Crystal  Case  Functional  Remark  Result
a 6-atom W cluster on bare ZrN(100)  lowest flat-lying form  r2SCAN+rVV10  -  shortest W-W distance within the cluster 2.44 Å; shortest distance to a surface N atom 2.02 Å; net Bader charge on the cluster -0.34 e; net Hirshfeld spin moment on the cluster 3.4 μB; adhesion energy against the free cluster frozen in this shape (positive if bound) 17.84 eV
W_2 on clean Ti-terminated TiN(111)  most stable of the structures adsorbed flat  DFT (PBEsol)  includes a change of the slab's own moment; the program warned about an electronic state; the slab's magnetism may be an artefact  shortest W-W distance within the cluster 2.28 Å; shortest distance to a surface Ti atom 2.48 Å; net Bader charge on the cluster -1.37 e; net Hirshfeld spin moment on the cluster 0.0 μB; adhesion energy against the free cluster frozen in this shape (positive if bound) 9.55 eV
a 3-atom W cluster on bare α-MoO3(010)  lowest flat-lying form  r2SCAN+rVV10  an atom lies within the surface; the flat form isn't level  shortest W-W distance within the cluster 2.49 Å; shortest distance to a surface O atom 1.82 Å; net Bader charge on the cluster 5.23 e; net Hirshfeld spin moment on the cluster 0.0 μB; adhesion energy against the free cluster frozen in this shape (positive if bound) 14.52 eV
W_5/CH₃–Si(111) (one CH₃ on each top-layer Si atom)  lowest-energy non-flat-lying structure  r2SCAN+rVV10  -  shortest W-W distance within the cluster 2.29 Å; shortest distance to a surface H atom 2.12 Å; net Bader charge on the cluster 0.18 e; net Hirshfeld spin moment on the cluster 1.8 μB; adhesion energy against the free cluster frozen in this shape (positive if bound) 1.34 eV
supported W_2 cluster on bare RuO₂(110)  lowest-energy motif found, surface reactions not excluded  DFT (PBEsol)  it reacts with the surface, and a lower structure may well be missing; the slab's magnetism may be an artefact  shortest W-W distance within the cluster 2.84 Å; shortest distance to a surface O atom 1.81 Å; net Bader charge on the cluster 3.96 e; net Hirshfeld spin moment on the cluster 0.0 μB; adhesion energy against the free cluster frozen in this shape (positive if bound) 16.35 eV
a 4-atom W cluster on Ag(111)  lowest flat-lying form  r2SCAN+rVV10  -  shortest W-W distance within the cluster 2.35 Å; shortest distance to a surface Ag atom 2.77 Å; net Bader charge on the cluster 0.78 e; net Hirshfeld spin moment on the cluster 0.0 μB; adhesion energy against the free cluster frozen in this shape (positive if bound) 6.95 eV
supported W_2 cluster on θ-TaN(0001) terminated by a complete NH layer at the next N positions  lowest-energy non-flat-lying structure  DFT (PBEsol)  an idealized termination  shortest W-W distance within the cluster 2.27 Å; shortest distance to a surface N atom 1.99 Å; net Bader charge on the cluster 0.89 e; net Hirshfeld spin moment on the cluster 2.6 μB; adhesion energy against the free cluster frozen in this shape (positive if bound) 5.17 eV
3-atom W cluster on Ru(0001), with a full layer of H in fcc hollows  lowest-energy motif found, surface reactions not excluded  r2SCAN+rVV10  it reacts with the surface, and a lower structure may well be missing  shortest W-W distance within the cluster 2.44 Å; shortest distance to a surface H atom 1.88 Å; net Bader charge on the cluster 2.63 e; net Hirshfeld spin moment on the cluster 0.0 μB; adhesion energy against the free cluster frozen in this shape (positive if bound) 13.18 eV
Ti(0001)-supported W2 cluster  most stable of the structures adsorbed flat  DFT (PBEsol)  includes a change of the slab's own moment; the program warned about an electronic state; the slab's magnetism may be an artefact  shortest W-W distance within the cluster 2.39 Å; shortest distance to a surface Ti atom 2.51 Å; net Hirshfeld spin moment on the cluster 0.0 μB; adhesion energy against the free cluster frozen in this shape (positive if bound) 10.30 eV
W_2/ML-MoS₂ (ML = monolayer)  most stable of the structures adsorbed flat  r2SCAN+rVV10  -  shortest W-W distance within the cluster 2.42 Å; shortest distance to a surface S atom 2.21 Å; net Bader charge on the cluster 1.41 e; net Hirshfeld spin moment on the cluster 0.0 μB; adhesion energy against the free cluster frozen in this shape (positive if bound) 3.42 eV
W5/W(110)  lowest-energy non-flat-lying structure  r2SCAN+rVV10  -  shortest W-W distance within the cluster 2.41 Å; shortest distance to a surface W atom 2.54 Å; net Bader charge on the cluster -0.08 e; net Hirshfeld spin moment on the cluster 0.3 μB; adhesion energy against the free cluster frozen in this shape (positive if bound) 19.23 eV
4-atom W cluster on bare WC(0001), ending in W  most stable of the structures adsorbed flat  r2SCAN+rVV10  -  shortest W-W distance within the cluster 2.50 Å; shortest distance to a surface W atom 2.54 Å; net Bader charge on the cluster -0.55 e; net Hirshfeld spin moment on the cluster 0.0 μB; adhesion energy against the free cluster frozen in this shape (positive if bound) 15.57 eV
supported W_3 cluster on bare AlN(101̄0)  lowest-energy non-flat-lying structure  r2SCAN+rVV10  -  shortest W-W distance within the cluster 2.27 Å; shortest distance to a surface N atom 2.20 Å; net Bader charge on the cluster -0.17 e; net Hirshfeld spin moment on the cluster 0.0 μB; adhesion energy against the free cluster frozen in this shape (positive if bound) 6.26 eV
2-atom tungsten cluster supported on fluorinated α-Al₂O₃(0001) at a bridging fluorine coverage of 15.3 nm⁻²  lowest-energy non-flat-lying structure  r2SCAN+rVV10  -  shortest W-W distance within the cluster 2.11 Å; shortest distance to a surface F atom 2.88 Å; net Bader charge on the cluster 0.07 e; net Hirshfeld spin moment on the cluster 0.1 μB; adhesion energy against the free cluster frozen in this shape (positive if bound) 0.30 eV
a 4-atom W cluster on α-cristobalite SiO2(101) with 4.9 single silanols per nm²  lowest flat-lying form  r2SCAN+rVV10  may include a change of the surface itself  shortest W-W distance within the cluster 2.28 Å; shortest distance to a surface O atom 2.19 Å; net Bader charge on the cluster 0.77 e; net Hirshfeld spin moment on the cluster 0.0 μB; adhesion energy against the free cluster frozen in this shape (positive if bound) 2.99 eV
W_2/ML-MoSe₂ (ML = monolayer)  lowest-energy non-flat-lying structure  r2SCAN+rVV10  -  shortest W-W distance within the cluster 2.20 Å; shortest distance to a surface Se atom 2.54 Å; net Bader charge on the cluster 0.47 e; net Hirshfeld spin moment on the cluster 1.2 μB; adhesion energy against the free cluster frozen in this shape (positive if bound) 1.92 eV
W_5/ML-WSe₂ (ML = monolayer)  lowest-energy non-flat-lying structure  r2SCAN+rVV10  -  shortest W-W distance within the cluster 2.33 Å; shortest distance to a surface Se atom 2.54 Å; net Bader charge on the cluster 1.02 e; net Hirshfeld spin moment on the cluster 1.4 μB; adhesion energy against the free cluster frozen in this shape (positive if bound) 3.54 eV
Pt(111)-supported W2 cluster  most stable of the structures adsorbed flat  r2SCAN+rVV10  the program warned about an electronic state  shortest W-W distance within the cluster 2.32 Å; shortest distance to a surface Pt atom 2.38 Å; net Bader charge on the cluster 1.50 e; net Hirshfeld spin moment on the cluster 0.0 μB; adhesion energy against the free cluster frozen in this shape (positive if bound) 9.07 eV
3-atom W cluster on chlorinated monoclinic HfO2(-111), with 2.3 terminal Cl and 6.9 bridging Cl per nm²  lowest-energy motif found, surface reactions not excluded  r2SCAN+rVV10  it reacts with the surface, and a lower structure may well be missing  shortest W-W distance within the cluster 2.33 Å; shortest distance to a surface Cl atom 2.27 Å; net Bader charge on the cluster 1.05 e; net Hirshfeld spin moment on the cluster 0.0 μB; adhesion energy against the free cluster frozen in this shape (positive if bound) 6.82 eV
Rh(111)-supported W5 cluster  lowest-energy non-flat-lying structure  DFT (PBEsol)  -  shortest W-W distance within the cluster 2.42 Å; shortest distance to a surface Rh atom 2.43 Å; net Bader charge on the cluster 1.84 e; net Hirshfeld spin moment on the cluster 0.0 μB; adhesion energy against the free cluster frozen in this shape (positive if bound) 16.23 eV
2-atom W cluster on clean Ge(100), p(2×2) asymmetric-dimer reconstruction  lowest-energy motif found, surface reactions not excluded  r2SCAN+rVV10  may include a change of the surface itself; an atom lies within the surface; it reacts with the surface, and a lower structure may well be missing  shortest W-W distance within the cluster 2.75 Å; shortest distance to a surface Ge atom 2.49 Å; net Bader charge on the cluster 0.84 e; net Hirshfeld spin moment on the cluster 1.3 μB; adhesion energy against the free cluster frozen in this shape (positive if bound) 9.25 eV
a 5-atom W cluster on bare TiC(100)  lowest flat-lying form  r2SCAN+rVV10  -  shortest W-W distance within the cluster 2.39 Å; shortest distance to a surface C atom 1.95 Å; net Bader charge on the cluster 1.53 e; net Hirshfeld spin moment on the cluster 2.6 μB; adhesion energy against the free cluster frozen in this shape (positive if bound) 16.03 eV
1T-HfS₂-monolayer-supported W3 cluster  lowest-energy non-flat-lying structure  r2SCAN+rVV10  -  shortest W-W distance within the cluster 2.34 Å; shortest distance to a surface S atom 2.33 Å; net Bader charge on the cluster 1.42 e; net Hirshfeld spin moment on the cluster 0.0 μB; adhesion energy against the free cluster frozen in this shape (positive if bound) 6.64 eV